Calculated properties

Ba<sub>2</sub>SbO<sub>4</sub> [C2/m, No. 12], gap: HSE06, wavelength: 589, thickness: 500 | r2SCAN with independent particles and HSE06's gap, at long wavelengths | long-wave refractive index by independent particles: 2.19 | long-wave birefringence by independent particles: 0.112
AgYBaTe<sub>3</sub> [Cmcm, No. 63], gap: HSE06, wavelength: 589, thickness: 500 | r2SCAN with spin-orbit coupling, by independent particles and with the shift to HSE06's gap | spread of the onset of absorption between polarisations with spin-orbit coupling: 0.83 eV | limiting solar efficiency of a film 500 nm thick with spin-orbit coupling: 16.6 % | electronic permittivity by independent particles with spin-orbit coupling: 7.91